Calculated properties

## MnP-type NiSi (2 -3 5)/(-1 0 -1) asymmetric 104° grain boundary doped with interstitial oxygen, number 19 of 156 candidate sites, most stable first, ranked by a machine-learned force field, solute areal density 0.79 nm⁻²
DFT-PBEsol results
remark: not checked against measurements; may depend on the cell's size
energy change on segregation from the most stable site in bulk NiSi (negative for binding): -1.27 eV